Simulation summary

| compound | space group | system | functional | remark | result |
|---|---|---|---|---|---|
| InGaSe3 | - | sheet | PBEsol+SOC | - | calculated smallest direct gap 0.278 eV |
| silver mercury indium sulfide Ag2HgIn2S5 | P3m1 | - | PBE+D3(BJ) | doubtful | density of states N(E) averaged over approximately EF ± 0.4 eV 0.343 states/eV per atom |
| tantalum oxide Ta2O5 | Cmmm | +1% isotropic strain within the (100) plane | r2SCAN | - | distance from oxygen to the furthest atom in its first coordination sphere 2.230 Å; strain component in the direction normal to (100) -0.688 % |
| Ba4AlFeNb2O12 | Amm2 | [010] axis strained uniaxially by +1.5% | PBE | - | distance from barium to the furthest atom in its first coordination sphere 3.047 Å; average strain perpendicular to the loading direction -0.483 % |
| intermetallic Co4Ag5Sn3 | P3m1 | - | PBEsol | - | cell volume per atom 16 Å³ per atom |
| aluminum indium antimonide Al5InSb6 | P31m | +2% isotropic strain within the (0001) plane | LDA | doubtful | ⟨ε∞⟩ 12.65; n_avg (long-wavelength limit, mean over directions) 3.557 |
| YPbPI2 | P-6m2 | - | PBE+D3(BJ) | without LO-TO splitting | ω_max(Γ) 346 1/cm |
| phenacite-type Ge3N4 | - | ε = +3% along [0001], all other strain components zero | PBE | - | mh* (harmonic average over directions) 1.480 m₀; strain-induced change in total energy 12.71 meV per atom; applied uniaxial stress (σ > 0 for tension) 10.28 GPa |